Calculated properties

r2SCAN with half a core hole run on InGaZnO4 in a low-density amorphous state at 4.75 g/cm³, O atom (neighbours Ga at 1.85 Å (which has 4 O), In at 2.02 Å (5 O), Zn at 2.07 Å (4 O)), defect-free, quenched sample 7, 1 eV broadening, energy scale calibrated to ZnO's measured peak (remark: such values missed their lab check; a learned potential made the glass) finished: leading-edge position of the O K-edge XAS at σ_abs = 0.25 Mb = 531.23 eV, spectral centroid Ec of the oxygen K-edge absorption in the range 528 to 548 eV = 538.62 eV, O K-edge XAS peak position (1st of 2 peaks) = 536.0 eV, energy of the 2nd of 2 maxima in the oxygen K-edge X-ray absorption spectrum = 539.3 eV
HSE run on monoclinic Ga2O3, silver at the gallium position, charge +1, spin 1/2, on the Ga site with 6 O at a mean 2.00 Å, about C1 symmetry, nucleus: Ga with 6 O at 1.93 to 2.04 Å, 4.97 Å from the atom with the most spin (remark: the isotropic part lacks core polarization) finished: Fermi contact term for ⁶⁹Ga = -21.5 MHz, dipolar hyperfine coupling T(⁶⁹Ga) (A∥ = A_iso + 2T) = 0.58 MHz
r2SCAN on HSE06 geometries run on h-BN, defect pair of silicon at the boron position and carbon at the nitrogen position, at the measured lattice, charge +1, spin 1/2, about Cs symmetry finished: spin population summed over all B atoms = 0.06 electrons, spin population summed over all C atoms = 0.64 electrons, spin population summed over all N atoms = 0.28 electrons, spin population summed over all Si atoms = 0.02 electrons
r2SCAN-D4//ωB97X-D3(BJ) run on gas-phase reaction Si(CH3)3(N(CH3)2) + PH3 → CH3N(CH3)Si(CH3)2PH2 + CH4 (remark: the same calculation in ωB97M-V missed its lab check on activation energies) finished: enthalpy barrier at 298 K with respect to the free reactants on the singlet potential energy surface = 240.0 kJ/mol
rev-vdW-DF2 run on H2 on Al/Sc-terminated Al3Sc(111) with 6.0 preadsorbed I atoms/nm², 1.16 nm² cell finished: adsorbate H–H bond length = 0.75 Å
ωB97X-D3(BJ) run on gaseous Zr(vinyl)(NMe2)3⁻, doublet, anion of: tris(dimethylamido)(vinyl)zirconium (remark: the ion is at best metastable) finished: Zr partial atomic charge (Hirshfeld) = 0.57 e, Hirshfeld charge of the vinyl ligand = -0.56 e, lowest Hirshfeld charge on a single dimethylamido ligand = -0.35 e, max q_Hirshfeld(NMe2 ligand) = -0.32 e, Hirshfeld spin population ρ_spin(Zr) = 0.51, spin population on the CH=CH2 group (Hirshfeld) = 0.39
ωB97M-V/C-PCM//B3LYP-D4 run on the aqueous cleavage of the B-O bond of B(OH)2-OSi(OH)3 (a cluster model of borosilicate glass) by OH⁻, 4 further explicit waters, etchant at 1 mol/L, associative path (remark: this method missed its lab check) finished: ΔG of the reactant complex vs. separated reactants (25 °C) = -30.0 kJ/mol, ΔG_TS1 referenced to the separate reactants (B–O bond making and H transfer, T = 25 °C) = 4.5 kJ/mol, ΔG(separated reactants → intermediate adduct) at 25 °C = -38.7 kJ/mol, ΔG(isolated reactants → transition state 2) for cleavage of the B–O bond at 25 °C = 5.5 kJ/mol, Gibbs free energy of the product complex relative to the separated reactants at 25 °C = -26.2 kJ/mol
r2SCAN+rVV10 with HSE06 band edges run on rhombohedral Sb2Te3 in R-3m, No. 166, arsenic in an interstitial position (remark: an unsure finite-size correction; a lower state may be missing; spin-orbit coupling matters here, and is left out; a charge may not be stable; this method missed its lab check) finished: E(+3/-1) - E_VBM = 0.13 eV, E_CBM - E(+3/-1) = 0.30 eV
PBEsol ΔSCF on r2SCAN+rVV10 geometries run on bare Ir(111), C atom (in C2H6N; bonded to 3 H and N; one of 2 alike) of the adsorbed product of the step Ti(NMe2)4 → Ti(NMe2)3* + NMe2*, coverage 0.98 per nm² (remark: not checked against measurements; the product may have lower forms) finished: core-level C 1s binding-energy shift (relative to C bonded to 3 H and N in gaseous Ti(NMe2)4, a mean over 8 such atoms, after adding the adsorbate-free surface's work function) = -0.12 eV
PBEsol on HSE06 geometries run on rutile TiO2 in P42/mnm, Pd on Ti's site, charge +2, spin 1, about Cs symmetry, nucleus: Ti with 6 O at 1.82 to 2.18 Å, 2.18 Å from the atom with the most spin, mean of 2 alike (remark: hardly checked against measurements for such a metal; a lower, rearranged state exists) finished: A_iso(⁴⁷Ti) = 0.76 MHz, axial component of the ⁴⁷Ti hyperfine tensor, (A∥ − a_iso)/2 = -0.03 MHz
PBE0-D3(BJ)/SMD//B3LYP-D4 run on rupture of the Si–N linkage of Si(NH2)3-NHSiH3, a molecular model of silicon nitride, by HF together with H3PO4 in aqueous medium, 3 further explicit waters, etchant at 1 mol/L, its parts already together, associative path (remark: this method missed its lab check; probably overstates the barrier, as another protonated group would leave first; a deeper minimum may come first, from which it would be higher; ωB97M-V's Si-N barriers are far below those from measured etch rates) finished: Gibbs free energy of activation ΔG‡ at 25 °C for the greatest climb from the reactants or any previously reached minimum = 45.8 kJ/mol, log10 k (Eyring, per bond, k in s⁻¹, 25 °C, 1 M preassociated etchant) = 4.8
a mean-field microkinetic model on RPBE//rev-vdW-DF2 (worse than guessing on published processes) run on thermal ALD of CuAl on Al/Cu-terminated η2-CuAl(001) (axes b < c < a) from [CuI]3, then Al(CH3)3, then H2, doses: 10 Pa for 2 s then 100 Pa for 10 s then 100 Pa for 10 s, with 5 s purges (remark: this model missed its lab check; growth may be false or begin too cold, as the functionals may put it too far downhill; growth from the precursor alone may be false; saturation is unsure, as dense layers rebuild the surface; unlimited, CVD-like growth from an endless supply of gas; the amount may depend on the film's assumed reach) finished: net per-cycle Al growth at 400 °C = 68 atoms/nm², net per-cycle Cu growth at 400 °C = 54 atoms/nm²
PBEsol on HSE06 geometries run on wurtzite AlN in P63mc, O on N's site next to Ti on Al's site, charge +1, spin 1/2, about Cs symmetry, nucleus: Al with 3 N at 1.85 to 1.88 Å and 1 O at 1.93 Å, 3.08 Å from the atom with the most spin (remark: the isotropic part lacks core polarization) finished: isotropic component of the aluminum-27 hyperfine interaction = 5.55 MHz, ²⁷Al anisotropic hyperfine constant b (A∥ = a + 2b) = 0.55 MHz
DD-PBE0 on HSE06 geometries run on monoclinic ZrO2 in P21/c, No. 14, defect pair of magnesium at the zirconium position and chlorine at the oxygen position, charge 0, spin 1/2, on the O site with 3 Zr at a mean 2.09 Å, about C1 symmetry, nucleus: Mg with 5 O at 1.95 to 2.45 Å and 1 Cl at 2.34 Å, part of the defect, 2.33 Å from the atom with the most spin (remark: this charge is never the stable one) finished: ²⁵Mg NQCC = -7.63 MHz, N↑ − N↓ in the atom's Voronoi cell = -0.001 electrons
r2SCAN with half a core hole run on non-crystalline In-Zn oxide of metal composition In:Zn = 1:5, O atom (neighbours Zn at 1.97 Å (which has 4 O), Zn at 1.98 Å (4 O), Zn at 1.99 Å (4 O), In at 2.10 Å (5 O); 3.58 Å from the defect) at an O vacancy (charge +2; the missing O was bonded to 1 In and 2 Zn; nearest metals In at 2.1 Å, Zn at 2.3 Å, Zn at 2.4 Å, Zn at 3.1 Å and Zn at 3.1 Å), 1 eV broadening, energy scale calibrated to ZnO's measured peak (remark: not checked against measurements; a learned potential made the glass) finished: O K-edge XAS peak cross-section (1st of 2 peaks) = 0.81 Mb, O K-edge absorption cross section at the 2nd of 2 peaks = 1.36 Mb
GGA-PBEsol run on cubic Cr3Si in Pm-3n, No. 223, chemical (antisite) disorder, long-range order parameter 0.75, where 1 is ordered and 0 random, begun with parallel moments finished: minimum Si–Si nearest-neighbor distance = 2.44 Å, closest Si···Cr contact = 2.24 Å, minimum Cr–Cr nearest-neighbor distance = 2.17 Å
RPBE run on Co monomer on bare TaC(100) (remark: the same calculation in r2SCAN+rVV10 missed its lab check on barriers; functionals disagree on its spin) finished: Ea for hopping along the fast-diffusion direction = 0.135 eV
r2SCAN+rVV10 run on fluorinated monoclinic HfO2(001) with a bridging F coverage of 7.6 per nm², in which 3.8 O per nm² have been replaced by 2 F each, reaction O(surface) + 2 HF(g) → 2 F(surface) + H2O(g), 1.05 nm² cell (remark: not checked against measurements; the starting surface has a lower form) finished: mean energy change of the reaction on going from zero to this coverage = -1.86 eV, average ΔE of reaction over the coverage range from 2.8 per nm² to the present coverage = -1.73 eV
r2SCAN with half a core hole run on amorphous In-Ga oxide (In:Ga = 1:5), mean spectrum of 8 random O atoms, defect-free, quenched sample 2, 1 eV broadening, energy scale calibrated to ZnO's measured peak (remark: not checked against measurements; a learned potential made the glass) finished: O K-edge XAS peak cross-section (1st of 2 peaks) = 1.10 Mb, O K-edge absorption cross section at the 2nd of 2 peaks = 0.92 Mb
r2SCAN-D4/SMD//B3LYP-D4 run on the aqueous cleavage of the In-As bond of In(OH)2(H2O)-AsH2 (a cluster model of InAs) by OH⁻, no further explicit waters, etchant at 1 mol/L, hydrolysis (remark: this method missed its lab check; includes the metal's uptake of water; the metal may hold too few waters; with so few waters the separated reactants lie too high, so the etchant seems too reactive) finished: ΔG of the reactant complex vs. separated reactants (25 °C) = -82.2 kJ/mol, relative Gibbs free energy of TS1 (In-O bond making, In-As bond breaking, 25 °C, separated reactants = 0) = 19.7 kJ/mol, G(INT) − G(separated reactants), bond broken, no new non-aqua group on the metal, 25 °C = 17.8 kJ/mol, Gibbs free energy of the second transition state (H transfer) relative to the separated reactants at 25 °C = 11.9 kJ/mol, Gibbs free energy of the product complex relative to the separated reactants at 25 °C = -32.5 kJ/mol
r²SCAN run on V-doped 3C-SiC (F-43m, 7.6×10²⁰ cm⁻³, 1.56% of Si sites substituted), periodic array of neutral dopants, at the undoped r2SCAN lattice, site symmetry -42m (remark: not checked against measurements; another form is close in energy, and other methods may prefer it) finished: calculated energy gap change attributable purely to doping-induced lattice strain = 0.002 eV
ωB97M-V//ωB97X-D3(BJ) run on metathesis reaction TaH(CH3)3Cl + SiH4 → TaH2(CH3)3 + SiH3Cl in the gas phase (remark: not checked against measurements; the saddle lies below the separated products) finished: enthalpy barrier at 298 K with respect to the free reactants on the singlet potential energy surface = 84.1 kJ/mol
RPBE on rescaled r2SCAN geometries run on cubic NiSi2 in Fm-3m, No. 225, V_Ni–O complex, O next to 2 Si (remark: not checked against measurements) finished: vacancy trapping energy of interstitial oxygen neglecting zero-point energy (positive when trapping is favorable) = 0.98 eV, energy released when the vacancy captures an interstitial O atom (positive if exothermic, with r²SCAN zero-point correction) = 0.99 eV
harmonic transition-state theory on rev-vdW-DF2 run on the reaction (CH3)2NNH2* → CH3N(CH2)NH2* + H* on Mo(110) precovered with 8.0 Cl per nm², 1.12 nm² cell (remark: this method missed its lab check on clean surfaces' barriers; the barrier may be too high, as the path starts above the reactants' lowest state; may be too fast, as any rise to the separated fragments isn't counted) finished: common logarithm of the reaction probability per surface collision from the gas phase at 300 °C, layer blocking not included = -10.6
PBEsol with a finer k-mesh on r2SCAN+rVV10 geometries run on wurtzite-phase Al0.86B0.14N (0001) layer between two grounded Ta-terminated TaN (111) contacts, 8 cation planes thick, ordered alloy with zigzag chains of the rarer cation, rock-salt TaN strained to fit the film, single domain (remark: the same calculation in r2SCAN+rVV10 missed its lab check; an interface reacted; includes any change in the interface's bonding) finished: electron barrier with polarization pointing away from the electrode minus that with it pointing toward the electrode = -0.08 eV
ωB97M(2) with measured sublimation enthalpies and rev-vdW-DF2's formation energy of the solid run on reaction 2 Ni(PF3)4(g) + 3/2 [Al(N(CH3)2)3]2(g) → Ni2Al3(s) + 8 PF3(g) + 9 CH3NCH2(g) + 9/2 H2(g) (remark: the same calculation in ωB97M-V missed its lab check) finished: enthalpy change of the reaction at 298 K = 20.09 eV
one-shot HSE06 on r2SCAN+rVV10 orbitals and geometries run on unsupported ultrathin film of rutile-phase SnO2 (P42/mnm) consisting of 6 cation planes parallel to (110), 2×1 cell, bare, doped with 2 In for Sn and 1 O vacancy per 43 Å² cell, dopants in the outermost cation layer (remark: not checked against measurements) finished: solution energy (taking up bixbyite In2O3 and giving off rutile SnO2) = -0.039 eV per In
LAK on r2SCAN geometries run on amorphous In-Ga-Zn oxide (In:Ga:Zn = 4:1:1), H atom (neighbours In at 1.86 Å (which has 5 O), In at 1.89 Å (5 O); nearest O at 2.33 and 2.45 Å) at an O vacancy with one H 4.1 Å away (charge -1; as H on metal; the missing O was bonded to 3 In and 1 Ga; the metals nearest to the vacant site are In at 1.6 Å, In at 1.7 Å, In at 2.5 Å, In at 3.3 Å and In at 3.4 Å) (remark: such values missed their lab check, which had only other elements; a learned potential made the glass; it may ionize in a larger cell; metals trap two of the electrons, and in HSE06 such forms are almost never as stable as charge +1) finished: ²H quadrupolar coupling constant (C_Q) = 0.053 MHz, ηQ = 0.57
DFT-LDA run on polar orthorhombic (Pca21) ZrO2 with Mg on 3.12% of the cation sites and Mo on 3.12% of the cation sites, stress-free, one quasi-random Zr30MgMoO64 cell, uniform polarization reversal through the tetragonal structure (remark: the same calculation in r2SCAN+rVV10 missed its lab check; real films switch at far lower fields) finished: homogeneous-switching coercive field from the path's steepest slope, forward = 9.0 MV/cm, homogeneous-switching coercive field from the path's steepest slope, backward = 8.7 MV/cm
r2SCAN+rVV10 run on hexagonal 4H-SiC(11-20), initially bare, with H adsorbed at 14.9 per nm², 1.07 nm² cell (remark: this method missed its lab check on level shifts) finished: vacuum-level shift ΔE_vac from the unmodified surface, with the slab-interior potential as reference = -0.95 eV
PBEsol ΔSCF on r2SCAN+rVV10 geometries run on α-cristobalite SiO2(101) with 4.9 single silanols per nm², C atom (in C8H17FeN2; bonded to 2 N and C) of the adsorbed product of the step O-H* + Fe(iPr-amd)2 → O-Fe(iPr-amd)* + HiPr-amd (iPr-amd = N,N'-diisopropylacetamidinato), coverage 0.61 per nm² (remark: not checked against measurements; the product may have lower forms; less sure, as electrons probably drifted into a level that the hole pulls down) finished: C 1s chemical shift referenced to the carbon atom bonded to 4 H in the free CH4 molecule = 1.02 eV
r2SCAN ΔSCF on HSE06 geometries run on amorphous ZrO2/amorphous SiO2 heterostructure, Si atom (bonded to 3 O at 1.63 to 1.68 Å and 1 Si at 2.58 Å; 1.4 Å from the defect's centre; 2.0 Å into the amorphous SiO2 from the interface) at an O vacancy (charge 0; 3.1 Å into the amorphous SiO2 from the interface) in a stack (remark: atoms' shifts narrowly missed their lab check; one small model of the interface; the frozen core made Si's shifts 12% too large in test molecules) finished: Si 2p binding energy shift relative to the average inside the defect-free amorphous SiO2 = -0.50 eV